Simulation summary

formula; space group; system; functional; remark; result
CaIr₂SiSn; I4mm; -; PET-OMAD-S (machine-learned potential); without LO-TO splitting; ω_max(Γ) 380 1/cm
MgZn₅GeO₈; Immm; -; rigid-ion Morse (force field); -; "polycrystalline shear modulus in the Voigt-Reuss-Hill approximation 92.69 GPa; E_Hill 233.0 GPa; Γ-point frequency of the computational cell's topmost phonon branch 824.9 1/cm; Mg₆GeO₈–Zn₆GeO₈ mixing energy (Fm-3m endmembers as reference) 0.727 meV per atom; Hill-averaged Poisson ratio 0.257; polycrystalline longitudinal sound velocity 6.734 km s⁻¹"
In₂S; P-3m1; -; DFT (r2SCAN); -; average volume per atom 25.5 Å^3/atom
ordered In₀.₆Al₀.₄P₀.₄As₀.₆; R3m; -; hybrid DFT (HSE06); -; E_f -0.44 eV/atom
Nb₂W₃Co₄; P-3m1; -; SevenNet-0 (machine-learned potential); -; average volume per atom 14.2 Å^3/atom
CaWF₆; P312; -; DFT (r2SCAN); doubtful: differences from other cells or methods may come from unequal k-meshes, smearings or other settings; lowest zone-center optical phonon frequency (negative if imaginary) 74.22 1/cm
AuInSn; Ima2; -; DFT (PBEsol); -; E_f -0.14 eV/atom
YAg₂Al₃; P6/mmm; -; BLYP; -; E_f -0.37 eV/atom
NiCuGaAl; F-43m; -; GAM; -; "single-crystal elastic constant C44 124.6 GPa; direction-averaged Drude plasma frequency 7.227 eV; directionally averaged resistivity–mean free path product 9.795 10⁻¹⁶ Ω m²; Hill-averaged Poisson ratio 0.290"
HfZrTiSe₆; P312; -; HSE06+D3(BJ); -; "calculated direct gap Eg,dir 1.212 eV; polycrystalline shear modulus in the Voigt-Reuss-Hill approximation 33.10 GPa; E_Hill 79.63 GPa; single-crystal elastic constant C11 133.1 GPa; single-crystal elastic constant C12 27.01 GPa; single-crystal elastic constant C13 12.55 GPa"
Ti₂Ni; I4/mmm; +2.4% (001) biaxial strain, out-of-plane dimension fixed; DFT (r2SCAN); -; "D(E) averaged from about 0.2 eV below to about 0.2 eV above EF 0.733 states/eV per atom; ⟨vF⟩ 3.615 10⁵ m/s; energy relative to the unstrained structure 17.10 meV per atom; direction-averaged in-plane stress σip (positive for tension) 7.502 GPa"
ordered InP₀.₈Sb₀.₂; I-4m2; -3% (001) biaxial strain; PET-OMAD-S (machine-learned potential); -; average volume per atom 26.3 Å^3/atom